Simulation summary

We ran r2SCAN on Ni3RhGe2 (space group Pmc21) and found that its absorption cross section per particle volume (C_abs/V) for a small sphere immersed in water, 400 to 700 nm is 15 μm²/μm³ and its absorption cross section per particle volume (C_abs/V) for a small sphere immersed in water, 700 to 1350 nm is 4.5 μm²/μm³.
We ran r2SCAN on YRhZn (space group Cmcm, no. 63) and found that its absorption cross section per particle volume (C_abs/V) for a small sphere immersed in water, 400 to 700 nm is 17 μm²/μm³ and its absorption cross section per particle volume (C_abs/V) for a small sphere immersed in water, 700 to 1350 nm is 6.4 μm²/μm³.
We ran r2SCAN+rVV10 on Bi3Te4 (space group R-3m, no. 166) and found that its absorption cross section per particle volume (C_abs/V) for a small sphere immersed in water, 400 to 700 nm is 6.9 μm²/μm³ and its absorption cross section per particle volume (C_abs/V) for a small sphere immersed in water, 700 to 1350 nm is 3.2 μm²/μm³.
When WPd6Pt (space group Amm2, no. 38) is calculated with r2SCAN, the absorption cross section per particle volume (C_abs/V) for a small sphere immersed in water, 400 to 700 nm is 11 μm²/μm³ and the absorption cross section per particle volume (C_abs/V) for a small sphere immersed in water, 700 to 1350 nm is 3.4 μm²/μm³.
When Mg4NiIn (space group C2/c, no. 15) is calculated with r2SCAN, the absorption cross section per particle volume (C_abs/V) for a small sphere immersed in water, 400 to 700 nm is 12 μm²/μm³ and the absorption cross section per particle volume (C_abs/V) for a small sphere immersed in water, 700 to 1350 nm is 3.2 μm²/μm³.
We ran r2SCAN on Yb3Ag2Al7 (space group R-3m, no. 166) and found that its absorption cross section per particle volume (C_abs/V) for a small sphere immersed in water, 400 to 700 nm is 13 μm²/μm³ and its absorption cross section per particle volume (C_abs/V) for a small sphere immersed in water, 700 to 1350 nm is 5.2 μm²/μm³.
When PaSc3Tc3 (space group R3m) is calculated with r2SCAN, the absorption cross section per particle volume (C_abs/V) for a small sphere immersed in water, 400 to 700 nm is 9.2 μm²/μm³ and the absorption cross section per particle volume (C_abs/V) for a small sphere immersed in water, 700 to 1350 nm is 3.6 μm²/μm³.
When Zr4RhPd (space group Cmmm, no. 65) is calculated with r2SCAN, the absorption cross section per particle volume (C_abs/V) for a small sphere immersed in water, 400 to 700 nm is 14 μm²/μm³ and the absorption cross section per particle volume (C_abs/V) for a small sphere immersed in water, 700 to 1350 nm is 4.0 μm²/μm³.
When TlTi5Se8 (space group C2/m, no. 12) is calculated with r2SCAN, the absorption cross section per particle volume (C_abs/V) for a small sphere immersed in water, 400 to 700 nm is 10 μm²/μm³ and the absorption cross section per particle volume (C_abs/V) for a small sphere immersed in water, 700 to 1350 nm is 7.9 μm²/μm³.
When ZrTaAl2 (space group Pnma, no. 62) is calculated with r2SCAN, the absorption cross section per particle volume (C_abs/V) for a small sphere immersed in water, 400 to 700 nm is 13 μm²/μm³ and the absorption cross section per particle volume (C_abs/V) for a small sphere immersed in water, 700 to 1350 nm is 5.1 μm²/μm³.
We ran r2SCAN on CaHfAsP (space group R3m, no. 160) and found that its absorption cross section per particle volume (C_abs/V) for a small sphere immersed in water, 400 to 700 nm is 17 μm²/μm³ and its absorption cross section per particle volume (C_abs/V) for a small sphere immersed in water, 700 to 1350 nm is 3.2 μm²/μm³.
We ran r2SCAN on Nb5W2 (space group I4/mmm) and found that its absorption cross section per particle volume (C_abs/V) for a small sphere immersed in water, 400 to 700 nm is 12 μm²/μm³ and its absorption cross section per particle volume (C_abs/V) for a small sphere immersed in water, 700 to 1350 nm is 4.4 μm²/μm³.
When Y8CAs4S3 (space group R-3m, no. 166) is calculated with r2SCAN, the absorption cross section per particle volume (C_abs/V) for a small sphere immersed in water, 400 to 700 nm is 12 μm²/μm³ and the absorption cross section per particle volume (C_abs/V) for a small sphere immersed in water, 700 to 1350 nm is 13 μm²/μm³.
We ran r2SCAN on Sr2Pd4SnGe3 (space group P-4m2) and found that its absorption cross section per particle volume (C_abs/V) for a small sphere immersed in water, 400 to 700 nm is 37 μm²/μm³ and its absorption cross section per particle volume (C_abs/V) for a small sphere immersed in water, 700 to 1350 nm is 4.2 μm²/μm³.
We ran r2SCAN on CaAg3Al (space group P6_3/mmc, no. 194) and found that its absorption cross section per particle volume (C_abs/V) for a small sphere immersed in water, 400 to 700 nm is 25 μm²/μm³ and its absorption cross section per particle volume (C_abs/V) for a small sphere immersed in water, 700 to 1350 nm is 3.2 μm²/μm³.
We ran r2SCAN on Y2Ru2Sn2C (space group C2/m, no. 12) and found that its absorption cross section per particle volume (C_abs/V) for a small sphere immersed in water, 400 to 700 nm is 16 μm²/μm³ and its absorption cross section per particle volume (C_abs/V) for a small sphere immersed in water, 700 to 1350 nm is 6.6 μm²/μm³.
We ran r2SCAN on La2Ni2Ag3 (space group C2/m) and found that its absorption cross section per particle volume (C_abs/V) for a small sphere immersed in water, 400 to 700 nm is 16 μm²/μm³ and its absorption cross section per particle volume (C_abs/V) for a small sphere immersed in water, 700 to 1350 nm is 5.0 μm²/μm³.
When PrAgPb (space group P6_3mc, no. 186) is calculated with r2SCAN, the absorption cross section per particle volume (C_abs/V) for a small sphere immersed in water, 400 to 700 nm is 12 μm²/μm³ and the absorption cross section per particle volume (C_abs/V) for a small sphere immersed in water, 700 to 1350 nm is 2.9 μm²/μm³.
We ran r2SCAN on Au4In3Sb3 (space group P3m1, no. 156) and found that its absorption cross section per particle volume (C_abs/V) for a small sphere immersed in water, 400 to 700 nm is 13 μm²/μm³ and its absorption cross section per particle volume (C_abs/V) for a small sphere immersed in water, 700 to 1350 nm is 2.7 μm²/μm³.
We ran r2SCAN on Sr6Au5As (space group Immm, no. 71) and found that its absorption cross section per particle volume (C_abs/V) for a small sphere immersed in water, 400 to 700 nm is 29 μm²/μm³ and its absorption cross section per particle volume (C_abs/V) for a small sphere immersed in water, 700 to 1350 nm is 10 μm²/μm³.
We ran r2SCAN on V4AuC3 (space group P6_3/mmc, no. 194) and found that its absorption cross section per particle volume (C_abs/V) for a small sphere immersed in water, 400 to 700 nm is 15 μm²/μm³ and its absorption cross section per particle volume (C_abs/V) for a small sphere immersed in water, 700 to 1350 nm is 2.7 μm²/μm³.
When Ti3BiH (space group Pm-3m) is calculated with r2SCAN, the absorption cross section per particle volume (C_abs/V) for a small sphere immersed in water, 400 to 700 nm is 19 μm²/μm³ and the absorption cross section per particle volume (C_abs/V) for a small sphere immersed in water, 700 to 1350 nm is 5.0 μm²/μm³.
We ran r2SCAN on YTi2CoIr (space group I4mm, no. 107) and found that its absorption cross section per particle volume (C_abs/V) for a small sphere immersed in water, 400 to 700 nm is 12 μm²/μm³ and its absorption cross section per particle volume (C_abs/V) for a small sphere immersed in water, 700 to 1350 nm is 5.4 μm²/μm³.
When Sr3Zn2Ge4 (space group C2/m) is calculated with r2SCAN, the absorption cross section per particle volume (C_abs/V) for a small sphere immersed in water, 400 to 700 nm is 12 μm²/μm³ and the absorption cross section per particle volume (C_abs/V) for a small sphere immersed in water, 700 to 1350 nm is 5.3 μm²/μm³.